Computed values

Calculations on AuCoO3 (Cmcm, no. 63) with r2SCAN meta-GGA yield a largest local magnetic moment (spin contribution) of 2.730 Bohr magnetons.